formula	symmetry	system	functional	remark	result	experiment
Cu₂AgInCo	Cmcm, orthorhombic	-	DFT (PBEsol)	-	formation energy 0.15 eV/atom	-
Bi₂Rb₂O₅	P1, triclinic	-	MACE-MPA-0 (machine-learned potential)	doubtful: the cells may differ in a second way, such as a distortion that only some of them made, so their differences needn't come from the stated change	formation energy -1.37 eV/atom	-
CuPd₃	-	(0001)-oriented slab, t ≈ 9 Å, outermost Cu atoms replaced with Au	hybrid DFT (HSE06)	-	work function 5.32 eV	-
ditantalum silicide	Pnma, orthorhombic	-	DFT (PBEsol)	-	formation energy -0.57 eV/atom	Ta2Si (I4/mcm): formation enthalpy -30.7 kcal/mol (298 K)
Y4TaN5	I4	(110) surface, 15.8 Å film	HSEsol	doubtful: it includes the strain energy of another functional's geometry	surface energy 2.01 J/m2	-
SnCaBaAsP	Cmc2₁, orthorhombic	-	DFT (PBEsol)	-	hole mass (harmonic mean over directions) 0.313 m_e; energy of mixing from BaCaSnAs2 and BaCaSnP2 in the Cmc21 structure 12.37 meV/atom	-
TaKN₂	I4̄2d, tetragonal	neutral O interstitial, supercell of 32 atoms	DFT (r2SCAN)	-	largest shift of a host atom 0.907 Å	-
(100)-oriented HgCd₄S₃Se₂ surface	Imm2, orthorhombic	8.4 Å thick film	DFT (LDA)	-	ionization energy 5.84 eV	-
CdHg₂Ti	P4/mmm, tetragonal	-	DFT (r2SCAN)	-	density of states within about 0.4 eV of the Fermi level 0.576 states/eV per atom; spin polarisation near the Fermi level -6.80 %; largest spin moment on one atom 1.380 μB	-
Pd₄Pt₅	Immm, orthorhombic	-	MACE-MPA-0 (machine-learned potential)	-	volume 15.5 Å³/atom	-
(010)-oriented Cd₃Mg₂S₄Se surface	Imm2, orthorhombic	8.2 Å thick film	hybrid DFT (HSE06)	-	calculated band gap 2.74 eV	-
(112̄0)-oriented 2H delafossite CuYO₂ surface	-	5.3 Å thick film	DFT (LDA)	-	calculated band gap 1.69 eV	bulk CuYO2 (phase not stated): optical gap 3.5 eV
Nb2Tl5S4Cl9	Immm	Sn substituting for Tl (6-fold site), 1 in 10	hybrid DFT (HSE06)	-	substitution energy 2.21 eV	-
W₂SSe₃	Imm2, orthorhombic	I-for-Se substitution (site 2 of 3), 8.33% I doping	HSE06+D3(BJ)	-	calculated widest gap near the Fermi level 0.990 eV; calculated gap between filled and empty levels 0.000 eV	-
SnNiAuIn	P3m1, trigonal	neutral vacancy on the Ni sublattice (next to 2 Au and 6 Sn), supercell of 36 atoms	DFT (r2SCAN)	-	mean outward shift of the defect site's first shell of neighbours -0.033 Å; largest shift of a host atom 0.061 Å	-
(110)-oriented Nb₂Hf₂CN₃ surface	P2/m, monoclinic	13.3 Å thick film	HISS	-	calculated band gap 0.00 eV	-